Calculated properties

Formula & Symmetry & Case & Method & Remark & Result \\
\hline
Pb5Se2Te3 & Fmmm & - & HSE & - & theoretical largest spacing between adjacent energy levels near the Fermi level 0.932 eV; theoretical HOMO-LUMO gap 0.932 eV \\
SnGe2SiSe8 & P2 & Al substituting for Ge (site 2 of 2), 1 in 8 & HSE & doubtful: the k-mesh, or the interpolation on it, may be too coarse & theoretical largest spacing between adjacent energy levels near the Fermi level 2.284 eV \\
Rb2VAs2 & Ibam & Nb dopant on a vanadium site, 1 out of 6 & HSE & - & theoretical largest spacing between adjacent energy levels near the Fermi level 0.523 eV; theoretical HOMO-LUMO gap 0.523 eV; net spin magnetisation per cell 6 μB; largest atomic spin magnetic moment 1.919 μB \\
Sr2BN2F & Pnma & S substituting for N (6-fold site), 1 in 16 & GAM & doubtful & theoretical largest spacing between adjacent energy levels near the Fermi level 1.444 eV \\